[r2SCAN] Cl on O's site in amorphous In-Ga-Zn oxide (In:Ga:Zn = 2:3:1), at an O site originally bonded to Ga at 1.88 Å, Ga at 2.02 Å, Zn at 2.12 Å, In at 2.22 Å (remark: a learned potential made the glass; not checked against measurements; one site in one model; includes a lasting rearrangement of the glass): Fermi level, counted upwards from the conduction band minimum, at which the ion takes two electrons and parts into a neutral O vacancy and a distant ion (charge +1) = 0.65 eV
[HSE06 (relaxed in HSE06)] chlorine incorporated in place of oxygen in an amorphous oxide of In, Ga and Zn in the atomic ratio 2:1:2, fourfold-coordinated O site, originally 1.94 Å from Ga, 1.98 and 1.99 Å from two Zn, 2.22 Å from In (remark: a learned potential made the glass; not checked against measurements; one site in one model): Fermi level, counted upwards from the conduction band minimum, at which the ion takes two electrons and parts into a neutral O vacancy and a distant ion (charge +1) = 0.83 eV
[DD-PBE0] fluorine incorporated in place of oxygen in an amorphous oxide of In, Ga and Zn in the atomic ratio 2:1:3, where the host O atom was bonded to In at 2.10, 2.10 and 2.26 Å and to Zn at 2.17 Å (remark: a learned potential made the glass; not checked against measurements; one site in one model): Fermi level, counted upwards from the conduction band minimum, at which the ion takes two electrons and parts into a neutral O vacancy and a distant ion (charge +1) = 0.78 eV
[DD-PBE0] F-doped amorphous Ga-Zn-O (one F_O, Ga:Zn = 1:5), at an O site with original Zn–O bond lengths of 1.89, 1.94, 1.96 and 2.19 Å (remark: a learned potential made the glass; not checked against measurements; one site in one model): Fermi level, counted upwards from the conduction band minimum, at which the ion takes two electrons and parts into a neutral O vacancy and a distant ion (charge +1) = -0.42 eV
[HSE06 (relaxed in HSE06)] fluorine incorporated in place of oxygen in an amorphous oxide of In, Ga and Zn in the atomic ratio 1:4:1, at an O position whose bonds measured 1.81 and 1.91 Å to Ga and 2.12 Å to In before the defect was introduced (remark: a learned potential made the glass; not checked against measurements; one site in one model): Fermi level, counted upwards from the conduction band minimum, at which the ion takes two electrons and parts into a neutral O vacancy and a distant ion (charge +1) = 0.59 eV
[r2SCAN] chlorine incorporated in place of oxygen in an amorphous oxide of In, Ga and Zn in the atomic ratio 5:1:6, site: O, original first shell: 3 Zn at 1.94/1.97/2.03 Å + 1 In at 2.10 Å (remark: a learned potential made the glass; not checked against measurements; one site in one model; includes a lasting rearrangement of the glass): Fermi level, counted upwards from the conduction band minimum, at which the ion takes two electrons and parts into a neutral O vacancy and a distant ion (charge +1) = 1.28 eV
[DD-PBE0] F_O in a-In2O3, at an O site with original In–O bond lengths of 2.12, 2.13, 2.26 and 2.36 Å (remark: a learned potential made the glass; not checked against measurements; one site in one model): Fermi level, counted upwards from the conduction band minimum, at which the ion takes two electrons and parts into a neutral O vacancy and a distant ion (charge +1) = 0.41 eV
[r2SCAN] F on O's site in amorphous InGaZnO4 (cooled at 270 K/ps), at an O site originally bonded to Ga at 1.83 Å, Zn at 2.02 Å, In at 2.14 Å, In at 2.21 Å (remark: a learned potential made the glass; not checked against measurements; one site in one model): Fermi level, counted upwards from the conduction band minimum, at which the ion takes two electrons and parts into a neutral O vacancy and a distant ion (charge +1) = 0.36 eV
[HSE06 (relaxed in HSE06)] F-doped amorphous In-Zn-O (one F_O, In:Zn = 2:1), on a host O site, original nearest neighbours Zn (1.96 Å), Zn (2.04 Å), In (2.13 Å) and In (2.20 Å) (remark: a learned potential made the glass; not checked against measurements; one site in one model): Fermi level, counted upwards from the conduction band minimum, at which the ion takes two electrons and parts into a neutral O vacancy and a distant ion (charge +1) = 0.78 eV
[DD-PBE0] F-doped amorphous Ga-Zn-O (one F_O, Ga:Zn = 1:1), original O-site coordination: 1 Ga + 3 Zn at 1.83, 1.97, 2.07 and 2.31 Å, respectively (remark: a learned potential made the glass; not checked against measurements; one site in one model): Fermi level, counted upwards from the conduction band minimum, at which the ion takes two electrons and parts into a neutral O vacancy and a distant ion (charge +1) = -0.54 eV